Relaxed structures from a DFT study of the step O-H* + Hf(OEt)4 → O-Hf(OEt)3* + EtOH on α-cristobalite SiO2(101) with 4.9 single silanols per nm²

They can include metastable forms, forms that only their symmetry keeps from distorting, and reference structures, such as a clean host or a free molecule. Many lattices were held, and may come from another functional. Learned potentials proposed many of the starting structures, and made any amorphous part.

A slab (6 C, 30 H, 1 Hf, 67 O and 32 Si atoms), relaxed in r2SCAN+rVV10 with the first 40 atoms held:
136
Lattice="12.8567 0 0 -2.0524 12.6918 0 0 0 22" pbc="T T F"
H 7.08 2.814 4.75
H 3.353 5.987 4.75
H -0.375 9.16 4.75
H 8.755 12.333 4.75
H 1.73 0.184 5.224
H 10.859 3.357 5.224
H 7.132 6.53 5.224
H 3.405 9.703 5.224
O 5.86 1.102 6.082
Si 6.589 2.542 6.105
O 2.133 4.275 6.082
Si 2.862 5.715 6.105
O 11.262 7.448 6.082
Si -0.866 8.888 6.105
O 7.535 10.621 6.082
Si 8.264 12.061 6.105
O 9.267 0.518 6.524
O 5.539 3.691 6.524
O 1.812 6.864 6.524
O 10.941 10.037 6.524
Si 2.254 0.295 6.593
O 0 2.816 6.648
Si 11.383 3.467 6.593
O 9.129 5.989 6.648
Si 7.656 6.64 6.593
O 5.402 9.162 6.648
Si 3.929 9.813 6.593
O 1.675 12.335 6.648
O 2.383 1.84 7.04
O 11.512 5.013 7.04
O 7.785 8.186 7.04
O 4.058 11.358 7.04
Si 5.232 0.017 7.095
Si 1.505 3.19 7.095
Si 10.634 6.363 7.095
Si 6.907 9.536 7.095
O 7.806 2.577 7.164
O 4.078 5.75 7.164
O 0.351 8.923 7.164
O 9.481 12.096 7.164
Si 9.108 1.72 7.603
O 10.408 2.678 7.616
Si 5.379 4.892 7.602
O 6.681 5.85 7.615
Si 1.651 8.062 7.601
O 2.952 9.022 7.615
Si 10.781 11.237 7.603
O -0.775 12.195 7.616
O 5.225 0.689 8.562
O 1.522 3.835 8.571
O 10.658 7.005 8.574
O 6.909 10.185 8.576
O 8.937 1.142 9.107
O 5.201 4.31 9.099
O 1.469 7.448 9.083
O 10.581 10.655 9.096
Si 4.55 0.458 10.009
O 0.07 2.182 10.004
Si 0.851 3.603 10.014
O 9.19 5.357 9.997
Si 9.983 6.771 10.015
O 5.464 8.533 10.009
Si 6.258 9.942 10.029
O 1.726 11.728 9.974
O -0.171 4.815 10.336
O 8.969 7.984 10.341
O 3.55 1.667 10.385
O 5.241 11.145 10.402
Si 9.418 1.368 10.64
Si 5.673 4.539 10.632
Si 1.943 7.696 10.613
Si 11.085 10.863 10.624
O -0.304 10.238 10.845
O 10.882 0.757 10.922
O 7.14 3.917 10.903
O 3.41 7.078 10.893
O 2.074 9.269 10.918
O 9.526 2.936 11.004
O 5.808 6.109 10.981
O -1.652 12.432 10.987
O 5.755 0.494 11.095
Si 12.44 1.123 11.14
O 2.003 3.644 11.145
Si 8.686 4.308 11.131
O 11.137 6.792 11.15
Si 4.954 7.471 11.132
O 7.431 9.97 11.144
Si 1.244 10.647 11.098
Si 3.329 2.797 11.539
Si -0.387 5.936 11.488
Si 8.753 9.104 11.494
Si 5.007 12.327 11.475
O 8.353 0.592 11.589
O 4.616 3.784 11.591
O 0.881 6.936 11.575
O 10.03 10.092 11.585
O 1.55 11.266 12.534
O -0.157 1.775 12.61
O 8.918 4.978 12.602
O 5.172 8.12 12.609
H 0.761 1.76 12.923
H 9.831 4.946 12.923
O -0.73 5.218 12.912
H 6.084 8.131 12.932
O 8.406 8.381 12.914
O 4.601 11.701 12.944
O 2.99 2.16 12.98
H -0.289 4.383 13.107
H 8.783 7.508 13.07
H 6.329 2.113 13.159
H 4.958 10.863 13.274
H 3.723 1.749 13.516
H 2.748 8.027 13.818
H -1.19 11.854 13.849
H -0.809 10.141 14.073
C 6.121 1.857 14.207
Hf 2.511 11.733 14.186
O 5 0.979 14.252
H 7.004 1.339 14.599
H 4.977 3.643 14.593
C -1.18 11.038 14.577
H 1.424 8.766 14.748
C 2.384 8.243 14.825
H 6.708 3.791 14.935
O 3.649 10.307 14.899
H 10.648 10.851 14.897
C 5.847 3.119 14.996
H 2.21 7.294 15.339
O 1.018 11.646 15.372
C 3.396 9.087 15.574
H 4.345 8.544 15.663
C -0.308 11.393 15.765
H 5.657 2.886 16.046
H -0.698 12.285 16.273
H -0.307 10.575 16.498
H 3.04 9.302 16.591

A slab (6 C, 30 H, 1 Hf, 67 O and 32 Si atoms), relaxed in rev-vdW-DF2 with the first 40 atoms held:
136
Lattice="12.8567 0 0 -2.0524 12.6918 0 0 0 22" pbc="T T F"
H 7.08 2.814 4.75
H 3.353 5.987 4.75
H -0.375 9.16 4.75
H 8.755 12.333 4.75
H 1.73 0.184 5.224
H 10.859 3.357 5.224
H 7.132 6.53 5.224
H 3.405 9.703 5.224
O 5.86 1.102 6.082
Si 6.589 2.542 6.105
O 2.133 4.275 6.082
Si 2.862 5.715 6.105
O 11.262 7.448 6.082
Si -0.866 8.888 6.105
O 7.535 10.621 6.082
Si 8.264 12.061 6.105
O 9.267 0.518 6.524
O 5.539 3.691 6.524
O 1.812 6.864 6.524
O 10.941 10.037 6.524
Si 2.254 0.295 6.593
O 0 2.816 6.648
Si 11.383 3.467 6.593
O 9.129 5.989 6.648
Si 7.656 6.64 6.593
O 5.402 9.162 6.648
Si 3.929 9.813 6.593
O 1.675 12.335 6.648
O 2.383 1.84 7.04
O 11.512 5.013 7.04
O 7.785 8.186 7.04
O 4.058 11.358 7.04
Si 5.232 0.017 7.095
Si 1.505 3.19 7.095
Si 10.634 6.363 7.095
Si 6.907 9.536 7.095
O 7.806 2.577 7.164
O 4.078 5.75 7.164
O 0.351 8.923 7.164
O 9.481 12.096 7.164
Si 9.109 1.715 7.626
O 10.417 2.679 7.648
Si 5.38 4.887 7.624
O 6.69 5.85 7.647
Si 1.652 8.058 7.624
O 2.962 9.022 7.647
Si 10.781 11.233 7.625
O -0.765 12.194 7.648
O 5.224 0.693 8.577
O 1.525 3.848 8.581
O 10.663 7.017 8.585
O 6.912 10.196 8.588
O 8.928 1.128 9.139
O 5.189 4.29 9.127
O 1.457 7.438 9.117
O 10.558 10.641 9.125
Si 4.544 0.456 10.034
O 0.085 2.155 10.019
Si 0.845 3.601 10.03
O 9.199 5.334 10.011
Si 9.977 6.77 10.031
O 5.469 8.512 10.024
Si 6.25 9.943 10.047
O 1.737 11.703 10.007
O -0.21 4.803 10.349
O 3.517 1.661 10.407
O 8.933 7.976 10.353
O 5.204 11.14 10.415
Si 9.434 1.341 10.681
Si 5.688 4.511 10.668
Si 1.955 7.667 10.658
Si 11.093 10.83 10.659
O -0.295 10.168 10.848
O 7.158 3.858 10.928
O 3.426 7.019 10.921
O 10.902 0.701 10.951
O 5.858 6.088 11.025
O 2.118 9.245 10.99
O -1.604 12.404 11.045
O 5.749 0.522 11.14
O 9.575 2.916 11.062
Si 1.249 10.619 11.143
Si 12.464 1.098 11.18
O 1.998 3.676 11.176
Si 8.705 4.287 11.17
O 11.13 6.818 11.185
Si 4.974 7.448 11.169
O 7.422 9.997 11.181
Si -0.406 5.921 11.526
Si 8.733 9.091 11.532
Si 4.992 12.317 11.518
O 8.363 0.569 11.648
Si 3.312 2.795 11.579
O 0.889 6.904 11.636
O 10.036 10.063 11.645
O 4.627 3.764 11.651
O 8.924 4.983 12.647
O 1.503 11.256 12.595
O -0.14 1.776 12.656
O 5.187 8.11 12.656
O -0.783 5.184 12.95
H 0.792 1.762 12.971
O 2.943 2.154 13.027
H 9.851 4.956 12.968
H 6.115 8.124 12.972
O 8.353 8.347 12.95
O 4.567 11.678 12.992
H -0.368 4.319 13.124
H 8.71 7.449 13.086
H 6.342 2.095 13.268
H 4.924 10.824 13.312
H 3.683 1.743 13.58
H 2.795 7.914 13.977
H -1.329 11.819 13.998
O 4.95 0.983 14.327
C 6.092 1.848 14.318
H -0.922 10.1 14.252
Hf 2.454 11.725 14.264
H 6.958 1.31 14.746
H 4.971 3.675 14.654
C -1.28 11.016 14.751
H 1.423 8.637 14.876
C 2.414 8.161 14.98
O 3.592 10.293 14.981
C 5.816 3.123 15.095
H 6.704 3.777 15.064
H 10.555 10.829 15.121
H 2.281 7.22 15.541
O 0.955 11.648 15.451
C 3.386 9.083 15.702
H 4.365 8.583 15.819
C -0.362 11.407 15.899
H 5.579 2.899 16.147
H -0.737 12.322 16.397
H 3.011 9.323 16.716
H -0.335 10.606 16.663

A slab (6 C, 30 H, 1 Hf, 67 O and 32 Si atoms), relaxed in PBEsol with the first 40 atoms held:
136
Lattice="12.8567 0 0 -2.0524 12.6918 0 0 0 22" pbc="T T F"
H 7.08 2.814 4.75
H 3.353 5.987 4.75
H -0.375 9.16 4.75
H 8.755 12.333 4.75
H 1.73 0.184 5.224
H 10.859 3.357 5.224
H 7.132 6.53 5.224
H 3.405 9.703 5.224
O 5.86 1.102 6.082
Si 6.589 2.542 6.105
O 2.133 4.275 6.082
Si 2.862 5.715 6.105
O 11.262 7.448 6.082
Si -0.866 8.888 6.105
O 7.535 10.621 6.082
Si 8.264 12.061 6.105
O 9.267 0.518 6.524
O 5.539 3.691 6.524
O 1.812 6.864 6.524
O 10.941 10.037 6.524
Si 2.254 0.295 6.593
O 0 2.816 6.648
Si 11.383 3.467 6.593
O 9.129 5.989 6.648
Si 7.656 6.64 6.593
O 5.402 9.162 6.648
Si 3.929 9.813 6.593
O 1.675 12.335 6.648
O 2.383 1.84 7.04
O 11.512 5.013 7.04
O 7.785 8.186 7.04
O 4.058 11.358 7.04
Si 5.232 0.017 7.095
Si 1.505 3.19 7.095
Si 10.634 6.363 7.095
Si 6.907 9.536 7.095
O 7.806 2.577 7.164
O 4.078 5.75 7.164
O 0.351 8.923 7.164
O 9.481 12.096 7.164
Si 9.112 1.719 7.621
O 10.416 2.68 7.636
Si 5.382 4.889 7.617
O 6.686 5.853 7.635
Si 1.653 8.06 7.619
O 2.958 9.024 7.635
Si 10.784 11.235 7.622
O -0.766 12.195 7.636
O 5.207 0.667 8.583
O 1.528 3.849 8.573
O 10.67 7.017 8.577
O 6.891 10.187 8.59
O 8.951 1.162 9.146
O 5.212 4.293 9.12
O 1.472 7.453 9.117
O 10.584 10.672 9.135
O 0.089 2.172 10.013
Si 0.846 3.614 10.018
O 9.158 5.378 9.989
Si 9.971 6.789 10.015
Si 4.545 0.479 10.052
O 5.408 8.575 10.057
Si 6.236 9.972 10.058
O 1.723 11.743 10.106
O -0.212 4.812 10.318
O 8.953 8.015 10.317
O 3.536 1.703 10.395
O 5.238 11.201 10.438
Si 9.428 1.41 10.689
Si 5.672 4.554 10.663
Si 1.927 7.687 10.667
Si 11.071 10.873 10.682
O -0.32 10.239 10.931
O 10.892 0.798 11.009
O 7.138 3.935 10.99
O 5.817 6.136 10.973
O 3.396 7.066 10.975
O 2.059 9.261 10.999
O 5.763 0.575 11.131
O 9.543 2.985 11.056
O -1.657 12.442 11.076
Si 12.461 1.158 11.203
O 1.996 3.706 11.157
Si 8.689 4.358 11.176
O 11.117 6.814 11.169
Si 4.945 7.488 11.188
O 7.415 9.996 11.179
Si 1.232 10.644 11.218
Si -0.424 5.914 11.501
Si 8.728 9.097 11.514
Si 5.004 12.382 11.524
Si 3.309 2.829 11.564
O 4.608 3.813 11.642
O 0.858 6.906 11.623
O 10.008 10.091 11.645
O 8.364 0.64 11.657
O 8.971 5.078 12.628
O -0.089 1.866 12.651
O 5.213 8.089 12.683
O 1.53 11.206 12.692
H 0.863 1.873 12.914
H 9.92 5.057 12.895
O -0.815 5.152 12.904
H 6.162 8.146 12.932
O 8.354 8.311 12.907
O 2.919 2.187 13
H -0.453 4.25 13.02
H 8.668 7.386 12.976
O 4.555 11.792 13.003
H 4.981 11.049 13.49
H 3.642 1.727 13.556
H 6.072 2.456 13.558
O 4.819 1.01 14.329
Hf 2.534 11.73 14.307
C 5.878 1.943 14.52
H 3.639 7.881 14.71
H 6.804 1.396 14.788
H -1.378 12.067 14.999
H -1.149 10.298 15.081
O 3.902 10.529 15.056
H 4.616 3.511 15.313
H 2.135 8.496 15.468
C 5.525 2.952 15.59
C 3.205 8.282 15.641
O 1.192 11.516 15.636
H 6.348 3.677 15.713
C -1.201 11.221 15.683
C 3.937 9.537 16.066
H 4.998 9.304 16.283
H 3.273 7.507 16.424
H 10.791 11.141 16.363
C 0.075 11.423 16.474
H 5.349 2.457 16.559
H 3.495 9.944 16.998
H 0.007 12.347 17.083
H 0.226 10.581 17.18
